Simulation summary

Formula	Case	Theory	Remark	Mean Born dynamical charge of gadolinium in the a direction [e]	Average Born effective charge of Gd along the b axis [e]	Mean Born effective charge Z*_cc of Gd [e]	Mean Born dynamical charge of barium in the a direction [e]	Average Born effective charge of Ba along the b axis [e]	Mean Born effective charge Z*_cc of Ba [e]
perovskite BaZrO₃ with 2 Gd substituting for Ba and 1 Ba vacancy per 8 formula units	lowest arrangement found, stress-free, space group Pmm2, pseudocubic axes a ≤ b ≤ c	PBEsol on r2SCAN+rVV10 geometries	not checked against measurements	3.75	3.92	3.88	2.65	2.73	2.77